{"compound": "baddeleyite-type HfO2", "system": "zirconium-indium pair (Zr_Hf–In_Hf), charge -1, atom: O with 1 Zr at 2.01 Å, 1 Hf at 2.09 Å and 1 In at 2.12 Å, 2.0 Å from the defect", "method": "HSE06 ΔSCF on r²SCAN geometries", "remark": "such values missed their lab check", "ΔE_B(O 1s) relative to the same site in the perfect lattice [eV]": -0.51, "O 1s binding energy minus its site-averaged value in the defect-free lattice [eV]": -0.77}
{"compound": "bare amorphous Al2O3", "system": "O atom (bonded to H and C, and to Al of the surface) of intact adsorbed MeOH, coverage 0.90 per nm²", "method": "PBEsol ΔSCF on r²SCAN+rVV10 geometries", "remark": "not checked against measurements; one small patch, and a learned potential made the glass; at best metastable, as a reacted form is lower", "O 1s BE shift from O bonded to H and C in methanol vapor [eV]": 1.79}
{"compound": "zinc-blende AlAs", "system": "oxygen-carbon pair (O_As–C_As), charge 0, atom: O with 3 Al at 1.92 to 1.93 Å, part of the defect", "method": "r²SCAN ΔSCF", "remark": "such values missed their lab check; one k-point can split like atoms by about 0.3 eV", "O 1s core-level shift with respect to O_As in the +1 charge state [eV]": -0.28, "initial-state component of the O 1s XPS chemical shift, referenced to oxygen substituting for arsenic in the +1 charge state [eV]": -0.32, "final-state contribution to the O 1s core-level shift relative to O on the As site in charge state +1 [eV]": 0.04}
{"compound": "bare (0001)-oriented β-Si3N4 surface", "system": "O atom (bonded to C, and to Si of the surface; O-C 1.33 Å, O-surface Si 1.71 Å; one of 2 alike) of intact adsorbed dicobalt hexacarbonyl tert-butylacetylene, at a coverage of 0.67/nm²", "method": "r²SCAN ΔSCF on r²SCAN+rVV10 geometries", "remark": "not checked against measurements; the surface is metastable, as it has a lower form; partly dissociated, with a bond stretched by over 18%; at best metastable, as a reacted form is lower; a bond of the surface opens; less sure, as electrons probably drifted into a level that the hole pulls down", "core-level O 1s binding-energy shift (relative to O bonded to C in gaseous CCTBA) [eV]": -1.93, "final-state (screening) part of the O 1s shift (relative to O bonded to C in gaseous CCTBA) [eV]": -1.16}
{"compound": "amorphous In-Ga-Zn oxide (In:Ga:Zn = 2:1:2)", "system": "O atom (neighbours Ga at 1.84 Å (which has 4 O), Zn at 2.02 Å (5 O), Zn at 2.04 Å (4 O); 2.44 Å from the defect) at interstitial H (charge -1; as H on metal; nearest metals Zn at 1.7 Å, Ga at 2.0 Å, Zn at 2.0 Å, Ga at 3.1 Å and Zn at 3.2 Å)", "method": "LAK ΔSCF on r²SCAN geometries", "remark": "not checked against measurements; a learned potential made the glass; usually not the lowest form at this charge; without the cell's charged background, about 0.2 eV higher per unit of positive charge", "oxygen 1s core-level binding energy minus its mean value in the film without defects [eV]": -0.68}
{"compound": "amorphous HfO2 on monolayer WS2", "system": "O atom (bonded to 3 Hf at 2.00 to 2.30 Å; 3.5 Å from the defect's centre; 6.7 Å into the amorphous HfO2 from the interface) at an O vacancy (charge +2; 6.2 Å into the amorphous HfO2 from the interface) in a stack", "method": "PBEsol ΔSCF on HSE06+D3(BJ) geometries", "remark": "atoms' shifts narrowly missed their lab check; one small model of the interface; includes a wider rearrangement of the stack", "O 1s core-level shift relative to the same atom in the defect-free structure [eV]": 0.84, "initial-state component of the O 1s CLS vs. the same atom in the defect-free cell [eV]": 0.81, "final-state contribution to the O 1s core-level shift relative to the same atom without the defect [eV]": 0.03}
{"compound": "m-phase HfO2(001) on an amorphous SiO2 layer", "system": "O atom (bonded to 1 Si at 1.60 Å and 1 Hf at 2.00 Å with an angle of 129°; 8.1 Å from the defect's centre; 0.9 Å into the amorphous SiO2 from the other interface) at interstitial H (charge -1; 4.7 Å into the amorphous SiO2 from the interface) in a stack", "method": "r²SCAN ΔSCF on HSE06 geometries", "remark": "atoms' shifts narrowly missed their lab check; one small model of the interface; includes this model's interface dipole", "O 1s BE shift vs. the mean BE inside defect-free m-HfO2 [eV]": -0.08}
{"compound": "amorphous oxide with a metal composition of In:Ga:Zn = 3:2:1", "system": "O atom (neighbours Ga at 1.93 Å (which has 4 O), In at 2.04 Å (4 O), In at 2.20 Å (5 O), In at 2.50 Å (5 O); 2.03 Å from the defect) at an O vacancy (charge +2; the missing O was bonded to 1 In, 1 Ga and 1 Zn; nearest metals Ga at 2.1 Å, Zn at 2.1 Å, In at 2.2 Å, Ga at 3.1 Å and Ga at 3.3 Å)", "method": "LAK ΔSCF on r²SCAN geometries", "remark": "not checked against measurements; a learned potential made the glass; without the cell's charged background, about 0.2 eV higher per unit of positive charge", "oxygen 1s core-level binding energy minus its mean value in the film without defects [eV]": 1.06}
{"compound": "amorphous Al2O3 on amorphous SiO2", "system": "O atom (bonded to 3 Al at 1.74 to 1.91 Å; 3.6 Å from the defect's centre; 1.5 Å into the amorphous Al2O3 from the interface) at an O vacancy with added 2 F (charge 0; 0.2 Å into the amorphous Al2O3 from the interface) in a stack", "method": "HSE06 ΔSCF", "remark": "atoms' shifts narrowly missed their lab check; one small model of the interface", "O 1s core-level shift relative to the same atom in the defect-free structure [eV]": -0.40}
{"compound": "wurtzite BeO", "space_group": "P63mc", "system": "B on Be's site next to a vacancy of Be, charge -1, atom: O with 3 Be at 1.53 to 1.55 Å, 1.8 Å from the defect", "method": "PBEsol ΔSCF on r²SCAN geometries", "remark": "such values missed their lab check", "change in oxygen 1s binding energy from its perfect-crystal value [eV]": -2.15}
{"compound": "InGaZnO4 with an amorphous structure", "system": "O atom (of a hydroxyl; neighbours In at 2.05 Å (which has 6 O), In at 2.12 Å (6 O); H at 0.978 Å; 0.98 Å from the defect) at interstitial H (charge +1; as a hydroxyl; nearest metals Ga at 2.3 Å, In at 2.5 Å, Zn at 2.5 Å, In at 2.8 Å and In at 3.4 Å)", "method": "r²SCAN ΔSCF", "remark": "a learned potential made the glass; includes a lasting rearrangement of the glass; without the cell's charged background, about 0.2 eV higher per unit of positive charge", "oxygen 1s core-level binding energy minus its mean value in the film without defects [eV]": 0.56}
{"compound": "amorphous HfO2/amorphous InGa3Zn2O8 heterostructure", "system": "O atom (bonded to 3 Hf at 2.00 to 2.14 Å; 2.7 Å from the defect's centre; 5.0 Å into the amorphous HfO2 from the interface) at interstitial H (charge +1; 5.7 Å into the amorphous HfO2 from the interface) in a stack", "method": "HSE06 ΔSCF", "remark": "atoms' shifts narrowly missed their lab check; one small model of the interface; includes a wider rearrangement of the stack", "O 1s core-level shift relative to the same atom in the defect-free structure [eV]": 0.41}
{"compound": "amorphous indium-zinc oxide (1:5 In:Zn)", "system": "hydroxyl's O at interstitial H (charge +1)", "method": "r²SCAN ΔSCF", "remark": "a learned potential made the glass; without the cell's charged background, about 0.2 eV higher per unit of positive charge; some sites include a lasting rearrangement of the glass", "mean O 1s binding energy of 27 sites minus that of all O atoms in the defect-free film [eV]": 1.48, "XPS binding-energy shift of O 1s from the oxygen average in the defect-free film (lowest value among 27 sites) [eV]": 0.77, "ΔBE(O 1s) relative to the O mean in the defect-free film (max of 27 sites) [eV]": 2.48, "O 1s core-level shift (CLS) from the mean O 1s binding energy of the defect-free film, averaged over the 6 sites with 1 In and 2 Zn nearest neighbours [eV]": 1.52, "average O 1s binding energy shift of the 19 O atoms coordinated by 3 Zn, with respect to the O average in the defect-free film [eV]": 1.53}
{"compound": "bare bixbyite In2O3(111)", "system": "O atom (bonded to H and C, and to In of the surface; donating an H bond to O) of intact adsorbed hexafluoroacetylacetone (enol), coverage 0.56 per nm²", "method": "HSE06 ΔSCF on r²SCAN+rVV10 geometries", "remark": "not checked against measurements", "ΔE_B(O 1s) relative to O bonded to H and C in the free Hhfac molecule [eV]": -2.38}
{"compound": "amorphous Ga-Zn oxide (Ga:Zn = 2:1)", "system": "O atom (neighbours Ga at 1.85 Å (which has 4 O), Ga at 1.91 Å (5 O), Ga at 2.00 Å (4 O); 2.62 Å from the defect) at interstitial H (charge -1; as H on metal; nearest metals Ga at 1.6 Å, Ga at 2.5 Å, Ga at 2.9 Å, Ga at 3.0 Å and Ga at 3.2 Å)", "method": "HSE06 ΔSCF on r²SCAN geometries", "remark": "not checked against measurements; a learned potential made the glass; usually not the lowest form at this charge; without the cell's charged background, about 0.2 eV higher per unit of positive charge", "oxygen 1s core-level binding energy minus its mean value in the film without defects [eV]": -0.04}
{"compound": "HfO2/SiO2 on Si0.75Ge0.25(001) strained to Si", "system": "O atom (bonded to 2 Si at 1.62 to 1.64 Å with an angle of 132°; 4.2 Å from the defect's centre; 0.9 Å into the amorphous SiO2 from the Si0.75Ge0.25/SiO2 interface at the channel's upper face) at a Si vacancy with added 2 H (charge 0; 2.5 Å into the Si0.75Ge0.25 from the Si0.75Ge0.25/SiO2 interface at the channel's upper face) in a stack", "method": "r²SCAN ΔSCF on HSE06 geometries", "remark": "atoms' shifts narrowly missed their lab check; one small model of the interface; the alloy is an ordered stand-in", "O 1s core-level shift relative to the same atom in the defect-free structure [eV]": -0.01}
{"compound": "amorphous ZrO2 on amorphous SiO2", "system": "O atom (bonded to 2 Si at 1.71 to 1.76 Å and 1 Zr at 2.17 Å; 1.5 Å from the defect's centre; 0.7 Å into the amorphous SiO2 from the interface) at an O vacancy (charge +2; 0.3 Å into the amorphous ZrO2 from the interface) in a stack", "method": "r²SCAN ΔSCF on HSE06 geometries", "remark": "atoms' shifts narrowly missed their lab check; one small model of the interface; includes a wider rearrangement of the stack; atoms move off their sites; includes this model's interface dipole", "O 1s core-electron binding energy shift (ΔCEBE), zeroed at the interior average of the amorphous ZrO2 film without the defect [eV]": 3.68}
{"compound": "amorphous oxide with a metal composition of In:Ga:Zn = 1:4:1", "system": "O atom (neighbours Ga at 1.78 Å (which has 3 O), Ga at 1.88 Å (5 O), Zn at 1.93 Å (5 O); 2.77 Å from the defect) at an O vacancy holding one H (charge -1; as H on metal; the missing O was bonded to 3 Ga; nearest metals Ga at 1.6 Å, Ga at 1.7 Å, Ga at 2.1 Å, Ga at 3.4 Å and Ga at 3.5 Å)", "method": "LAK ΔSCF on r²SCAN geometries", "remark": "not checked against measurements; a learned potential made the glass; metals trap two of the electrons, and in HSE06 such forms are almost never as stable as charge +1; without the cell's charged background, about 0.2 eV higher per unit of positive charge", "oxygen 1s core-level binding energy minus its mean value in the film without defects [eV]": -0.81}
{"compound": "amorphous oxide with a metal composition of In:Ga:Zn = 2:3:1", "system": "O atom (neighbours Ga at 1.89 Å (which has 4 O), Zn at 1.93 Å (3 O), In at 2.24 Å (5 O), In at 2.32 Å (5 O); 3.08 Å from the defect) at an O vacancy with one H 6.0 Å away (charge -1; as H on metal; the missing O was bonded to 1 In and 2 Ga; the metals nearest to the vacant site are In at 2.0 Å, Zn at 2.3 Å, Ga at 2.5 Å, Ga at 3.0 Å and In at 3.1 Å)", "method": "r²SCAN ΔSCF", "remark": "not checked against measurements; a learned potential made the glass; it may ionize in a larger cell; metals trap two of the electrons, and in HSE06 such forms are almost never as stable as charge +1; without the cell's charged background, about 0.2 eV higher per unit of positive charge", "oxygen 1s core-level binding energy minus its mean value in the film without defects [eV]": 0.83}
{"compound": "amorphous oxide with a metal composition of In:Ga:Zn = 3:1:1", "system": "O atom (of those within 4 Å) whose 1s level changes most at an O vacancy holding one H (charge +1)", "method": "LAK ΔSCF on r²SCAN geometries", "remark": "not checked against measurements; a learned potential made the glass; without the cell's charged background, about 0.2 eV higher per unit of positive charge; some sites include a lasting rearrangement of the glass", "mean O 1s binding energy of 24 sites minus that of all O atoms in the defect-free film [eV]": 0.12, "XPS binding-energy shift of O 1s from the oxygen average in the defect-free film (lowest value among 24 sites) [eV]": -0.71, "ΔBE(O 1s) relative to the O mean in the defect-free film (max of 24 sites) [eV]": 1.08, "O 1s core-level shift (CLS) from the mean O 1s binding energy of the defect-free film, averaged over the 5 sites with 2 In and 2 Zn nearest neighbours [eV]": 0.00, "average O 1s binding energy shift of the 3 O atoms coordinated by 3 In, with respect to the O average in the defect-free film [eV]": -0.39, "O 1s core-level shift (CLS) from the mean O 1s binding energy of the defect-free film, averaged over the 4 sites with 3 In and 1 Ga nearest neighbours [eV]": 0.59}
{"compound": "Hf0.5Zr0.5O2 on Si(001) with an interfacial SiO2 layer", "system": "O atom (bonded to 2 Si at 1.62 to 1.69 Å with an angle of 140°; 3.4 Å from the defect's centre; 1.0 Å into the amorphous SiO2 from the Si/SiO2 interface at the channel's upper face) at a Si dangling bond (backed by three Si) (charge -1; 0.2 Å into the Si from the Si/SiO2 interface at the channel's upper face) in a stack", "method": "r²SCAN ΔSCF on HSE06 geometries", "remark": "atoms' shifts narrowly missed their lab check; one small model of the interface", "O 1s core-electron binding energy (CEBE) minus its mean inside the amorphous SiO2 on the channel's top face without the defect [eV]": -1.21}
{"compound": "amorphous In-Zn oxide (In:Zn = 1:2)", "system": "O atom (of a hydroxyl; neighbours Zn at 2.11 Å (which has 5 O), Zn at 2.13 Å (4 O), In at 2.32 Å (5 O); H at 0.989 Å; 0.99 Å from the defect) at interstitial H (charge +1; as a hydroxyl; nearest metals Zn at 2.4 Å, Zn at 2.5 Å, Zn at 2.6 Å, In at 2.7 Å and Zn at 3.0 Å)", "method": "LAK ΔSCF on r²SCAN geometries", "remark": "a learned potential made the glass; without the cell's charged background, about 0.2 eV higher per unit of positive charge", "oxygen 1s core-level binding energy minus its mean value in the film without defects [eV]": 1.56}
{"compound": "amorphous indium-gallium oxide (1:2 In:Ga)", "system": "hydroxyl's O at interstitial H (charge -1; with two electrons trapped on metals)", "method": "LAK ΔSCF on r²SCAN geometries", "remark": "a learned potential made the glass; without the cell's charged background, about 0.2 eV higher per unit of positive charge; some sites may ionize in a larger cell; some sites aren't minima in HSE06; most sites include a lasting rearrangement of the glass; most sites are probably less stable than at charge +1", "O 1s core-level shift (CLS) from the mean O 1s binding energy of the defect-free film, averaged over the 11 sites with 1 In and 1 Ga nearest neighbours [eV]": 0.97, "O 1s core-level shift (CLS) from the mean O 1s binding energy of the defect-free film, averaged over the 7 sites with 1 In and 2 Ga nearest neighbours [eV]": 1.17}
{"compound": "orthorhombic-phase (100) Hf0.5Zr0.5O2 on top of a-SiO2", "system": "O atom (bonded to 1 Zr at 2.05 Å, 2 Hf at 2.08 to 2.20 Å and 1 La at 2.73 Å; bonded to the added La; 2.8 Å into the orthorhombic Hf0.5Zr0.5O2 from the interface) at an O vacancy with 2 La in place of Zr and Hf beside it (charge 0; 0.8 Å into the orthorhombic Hf0.5Zr0.5O2 from the interface) in a stack", "method": "PBEsol ΔSCF on HSE06 geometries", "remark": "atoms' shifts narrowly missed their lab check; one small model of the interface; the alloy is an ordered stand-in", "O 1s core-level shift relative to the same atom in the defect-free structure [eV]": -0.44, "initial-state component of the O 1s CLS vs. the same atom in the defect-free cell [eV]": -0.38, "final-state contribution to the O 1s core-level shift relative to the same atom without the defect [eV]": -0.06}
{"compound": "amorphous oxide with a metal composition of In:Ga:Zn = 10:1:1", "system": "O atom (neighbours Zn at 1.86 Å (which has 4 O), In at 2.08 Å (6 O), In at 2.14 Å (4 O); 2.7 Å from the defect) at an O vacancy (charge 0; the missing O was bonded to 2 In, 1 Ga and 1 Zn; nearest metals In at 1.4 Å, Ga at 1.7 Å, In at 2.5 Å, Zn at 2.6 Å and In at 3.5 Å)", "method": "r²SCAN ΔSCF", "remark": "not checked against measurements; a learned potential made the glass", "oxygen 1s core-level binding energy minus its mean value in the film without defects [eV]": -0.45}
{"compound": "SiO2 on Si(110)", "system": "O atom (bonded to 1 P at 1.59 Å and 1 Si at 1.60 Å with an angle of 166°; bonded to the added P; 4.0 Å into the amorphous SiO2 from the interface) at a Si dangling bond (backed by three O) with P in place of the Si (charge 0; 4.3 Å into the amorphous SiO2 from the interface) in a stack", "method": "PBEsol ΔSCF on HSE06 geometries", "remark": "atoms' shifts narrowly missed their lab check; one small model of the interface", "O 1s core-electron binding energy shift (ΔCEBE), zeroed at the interior average of the amorphous SiO2 film without the defect [eV]": -0.19, "initial-state component of the O 1s binding-energy shift, referenced to the average peak position inside the pristine a-SiO2 [eV]": 0.06, "total minus initial-state O 1s BE shift, both measured from the mean line inside the amorphous SiO2 with the defect absent [eV]": -0.25}
{"compound": "amorphous oxide with a metal composition of In:Ga:Zn = 1:3:6", "system": "O atom (neighbours Zn at 1.92 Å (which has 4 O), Zn at 2.00 Å (5 O), In at 2.02 Å (4 O); 2.41 Å from the defect) at an O vacancy with one H 2.9 Å away (charge -1; as H on metal; the missing O was bonded to 1 Ga and 2 Zn; the metals nearest to the vacant site are Ga at 1.5 Å, Zn at 1.7 Å, Zn at 1.8 Å, Zn at 2.7 Å and Ga at 3.3 Å)", "method": "r²SCAN ΔSCF", "remark": "not checked against measurements; a learned potential made the glass; metals trap two of the electrons, and in HSE06 such forms are almost never as stable as charge +1; without the cell's charged background, about 0.2 eV higher per unit of positive charge", "oxygen 1s core-level binding energy minus its mean value in the film without defects [eV]": -0.67}
{"compound": "amorphous gallium-zinc oxide (1:1 Ga:Zn)", "system": "O atom (neighbours Ga at 1.89 Å (which has 4 O), Ga at 1.97 Å (4 O), Zn at 1.97 Å (4 O), Zn at 2.29 Å (4 O); 2.53 Å from the defect) at an O vacancy holding one H (charge +1; as H on metal; the missing O was bonded to 1 Ga and 3 Zn; nearest metals Zn at 1.7 Å, Zn at 2.0 Å, Ga at 2.1 Å, Zn at 2.9 Å and Ga at 3.4 Å)", "method": "LAK ΔSCF on r²SCAN geometries", "remark": "not checked against measurements; a learned potential made the glass; without the cell's charged background, about 0.2 eV higher per unit of positive charge", "oxygen 1s core-level binding energy minus its mean value in the film without defects [eV]": -0.10}
{"compound": "GaN(10-10) fully covered with Ga-NH2 and N-H groups (one NH2 per top Ga, one H per top N)", "system": "O atom (bonded to Mo; accepting an H bond from N; one of 2 alike) of intact adsorbed MoO2Cl2, at a coverage of 1.01/nm²", "method": "PBEsol ΔSCF on r²SCAN+rVV10 geometries", "remark": "not checked against measurements; less sure, as electrons probably drifted into a level that the hole pulls down", "O 1s XPS chemical shift referenced to the O atom bonded to Mo in the free MoO2Cl2 molecule [eV]": -3.63}
{"compound": "bare In0.5Ga0.5As(110)", "system": "O atom (bonded to H and C; donating an H bond to O) of intact adsorbed acetylacetone (enol), coverage 0.69 per nm²", "method": "r²SCAN ΔSCF on r²SCAN+rVV10 geometries", "remark": "not checked against measurements; the alloy is an ordered stand-in; less sure, as electrons probably drifted into a level that the hole pulls down", "O 1s BE shift vs. O bound to H and C in Hacac vapor [eV]": -0.15, "final-state (screening) part of the O 1s shift (relative to O bonded to H and C in gaseous Hacac) [eV]": -1.90}
{"compound": "amorphous Al2O3/monolayer MoS2 stack", "system": "O atom (bonded to 1 S at 1.51 Å and 1 Al at 1.94 Å with an angle of 146°; 0.0 Å from the defect's centre; 0.1 Å into the amorphous Al2O3 from the interface) at an O dangling bond (backed by two Al) (charge +1; 0.1 Å into the amorphous Al2O3 from the interface) in a stack", "method": "r²SCAN ΔSCF on HSE06+D3(BJ) geometries", "remark": "atoms' shifts narrowly missed their lab check; one small model of the interface; includes a wider rearrangement of the stack; atoms move off their sites; the defect has rebonded away from its first site", "O 1s core-level shift relative to the same atom in the defect-free structure [eV]": 0.44}
{"compound": "GeO2 on Ge(001)", "system": "O atom (bonded to 2 Ge at 1.73 to 1.80 Å with an angle of 140°; 3.7 Å from the defect's centre; 1.8 Å into the amorphous GeO2 from the interface) at a Ge dangling bond (backed by three Ge) (charge -1; 0.6 Å into the Ge from the interface) in a stack", "method": "PBEsol ΔSCF on HSE06 geometries", "remark": "atoms' shifts narrowly missed their lab check; one small model of the interface", "O 1s core-level shift relative to the same atom in the defect-free structure [eV]": -0.39, "initial-state component of the O 1s CLS vs. the same atom in the defect-free cell [eV]": -0.39, "final-state contribution to the O 1s core-level shift relative to the same atom without the defect [eV]": 0.00}